Simulation summary

- intergranular diffusion of P along the Σ5 (310)[001] symmetrical tilt boundary in fcc Ir: DFT-r2SCAN (remark: this method missed its lab check) excess energy of P on a substitutional site over the most favorable P configuration there 0.72 eV, P interstitial(cy) energy relative to the P ground-state configuration there 0.00 eV
- O4 Si1 Zr1 (I41/amd, #141), P incorporated on the Si sublattice paired with Al incorporated on the Si sublattice, charge +1, spin 1/2, about Cs symmetry, nucleus: Zr with 8 O at 2.07 to 2.30 Å, 2.23 Å from the atom with the most spin: r²SCAN on HSE06 geometries e²qQ/h (⁹¹Zr) 14.2 MHz, ∫(ρ↑ − ρ↓) dV over the atom's Voronoi cell -0.011 electrons
- monoclinic ZrO2, Ta incorporated on the Zr sublattice paired with Si incorporated on the Zr sublattice, charge 0, spin 1/2, about C1 symmetry, nucleus: Si with 3 O at 1.66 to 1.69 Å, part of the defect and with the most spin: r²SCAN on HSE06 geometries (remark: this charge is never the stable one) ∫(ρ↑ − ρ↓) dV over the atom's Voronoi cell 0.608 electrons
- F,H-passivated AlN(10-10) (1 F per outermost Al, 1 H per outermost N), recoil ejection of AlF from the surface, COM kick to AlF along the outward normal, E_recoil = 14.74 eV, 3 Al-N bonds to slab, group's Al at depth 1.56 Å from topmost atom, A_cell = 0.93 nm², T = 0 K, one run: r²SCAN molecular dynamics AlF restoring force (t = 6.91 fs) 5.16 eV/Å, AlF restoring force (t = 14.17 fs) 6.26 eV/Å, AlF restoring force (t = 22.4 fs) 5.83 eV/Å, AlF restoring force (t = 32.9 fs) 4.74 eV/Å, AlF restoring force (t = 46.4 fs) 2.72 eV/Å, AlF restoring force (t = 62.9 fs) 2.06 eV/Å
- α-AlF3(01-12) at its sixfold site, reaction Al(HCOO)* + 2 F* → Al vacancy + AlF2(HCOO)(g) at a top Al atom (originally bonded to 6 F), 1.92 nm² cell: rev-vdW-DF2//r²SCAN+rVV10 (remark: not checked against measurements) energy change on desorption of the etch product 5.53 eV
- one Se atom on free-standing pristine monolayer 1H-WS2: r²SCAN+rVV10 (remark: r2SCAN+rVV10 missed the one such barrier measured; bonds of the sheet break open; new bonds form within the sheet) E(TS) − E(sheet) − E(free atom) for passage through the sheet 6.22 eV
- amorphous indium-gallium oxide (1:2 In:Ga), O atom (neighbours Ga at 1.80 Å (which has 4 O), In at 2.02 Å (6 O), In at 2.22 Å (7 O)), defect-free, melt-quenched sample 7, broadened by 1 eV, energy scale aligned to the experimental peak of ZnO: r²SCAN with a full core hole (remark: such values missed their lab check; a learned potential made the glass) O K-edge absorption threshold (taken at a cross-section of 0.25 Mb) 531.84 eV, spectral centroid Ec of the oxygen K-edge absorption in the range 528 to 548 eV 538.81 eV, O K-edge XAS peak position (1st of 3 peaks) 533.2 eV, position of the 2nd of 3 oxygen K-edge absorption peaks 535.5 eV, O K-edge absorption peak energy (3rd of 3 peaks) 540.0 eV
- ilmenite polymorph of RbNbO3, R-3, stress-free: HSE06 on r²SCAN+rVV10 geometries (remark: not checked against measurements; the ilmenite-type cell's phonons weren't tested) calculated band gap Eg 5.49 eV
- amorphous gallium-zinc oxide (1:1 Ga:Zn), O atom (bonded to 1 Ga and 2 Zn at 1.79 to 1.95 Å), pristine structure from quench run 7: HSE06 on r²SCAN geometries (remark: such values missed their lab check; a learned potential made the glass; the sign means little, as η is near 1) NQCC C_Q for ¹⁷O -4.43 MHz
- OH-terminated α-cristobalite SiO2(101) bearing 4.9 single Si–OH groups per square nanometer, Al atom (bonded to 3 O, and to O of the surface) of intact adsorbed Al(OEt)3, θ = 0.61 nm⁻²: r²SCAN ΔSCF on r²SCAN+rVV10 geometries (remark: its lab check passed, but had no case like this; its calibration, in a metal, may not carry over) Al 2p3/2 binding energy (referenced to the vacuum level of the adsorbate-free surface, calibrated to one measured line) 79.62 eV
- bromellite (BeO), B incorporated on the Be sublattice, total magnetic moment 0 μB for q = -3 and 1 μB for q = -4, metastable configuration at q = -3: DFT-r2SCAN (remark: the same atoms are lower as another defect; an unsure charge correction) mass-weighted atomic displacement between the relaxed -3 and -4 charge states 2.04 amu^½ Å, largest shift in atomic position between the relaxed -3 and -4 charge states 0.48 Å
- Si–Si bond rupture in aqueous medium with F⁻ as the etching species (silicon represented by the cluster Si(SiH3)(OH)2–SiH3), no additional explicit waters, 1 M etchant, associative pathway: ωB97M-V/SMD//B3LYP-D4 (remark: this method missed its lab check; with so few waters the barrier may be far off) Gibbs free energy barrier at 25 °C (largest rise from the reactants or any preceding minimum) 14.4 kJ mol⁻¹, log10 k (Eyring, per bond, k in s⁻¹, 25 °C, 1 M etchant) 10.3
- bare (111) face of Cu2O, surface O atom (bonded to H and Cu, and to Si of the adsorbate; donating an H bond to O; 1.1 Å above the adsorbate-free surface's top heavy atom) beside reacted SiHMe3 (split into C3H9Si (on O) and OH (with O from the slab, with no bond to the surface)), θ = 0.81 nm⁻²: r²SCAN on r²SCAN+rVV10 geometries (remark: another termination may be more stable; the surface is metastable, as it has a lower form; includes a rearrangement of the slab; other products may be lower) O Bader charge (ground state) -1.45 e, Q_Bader of O (final state, incl. core-hole charge) -0.91 e
- a Si dangling bond (backed by one Ge, one O and one Si) near the interface of HfO2/SiO2 on Si0.5Ge0.5(001) strained to Si, 0.4 Å into the Si0.5Ge0.5 from interface 4, the lower (001) face of Si0.5Ge0.5 against SiO2, total charge 0, reaction: Si-H + H2O → Si-OH + H2: HISS + transition-state theory with a kT/h prefactor (remark: one path at one site in one model; the molecule starts bonded to another atom; not checked against measurements) common logarithm of the forward rate coefficient in s⁻¹, with zero-point correction, at 125 °C -18.0, common logarithm of the forward rate coefficient in s⁻¹, with zero-point correction, at 400 °C -5.1
- monoclinic HfO2 (P21/c), Ba on Hf's site next to Ta on Hf's site, net spin 1 μB at charge -2 and 2 μB at charge -3: HISS (remark: the spin is unsure; the pair isn't bound at some charges; such values missed their lab check) vertical electron photoionization energy of the defect in charge state -3 1.15 eV
- the reaction MoOCl4* → MoCl4* + O* on Mo(321) precovered with 7.2 Cl per nm², 1.11 nm² cell: optB88-vdW//rev-vdW-DF2 (remark: this method puts whole depositions too far uphill; an adsorbed state may be short-lived; it may split as it lands; the layer rearranges into a higher form than its reference, and a lower one may exist) ΔE_rxn (species adsorbed separately) -1.33 eV